Simulation summary

francium copper silver oxide (Fr2CuAgO4) (Amm2) / r2SCAN meta-GGA / theoretical minimum vertical band gap 1.601 eV
Ge5SiN8 (F-43m), +1.5% biaxial strain in the (111) plane / DFT-LDA / theoretical minimum vertical band gap 1.684 eV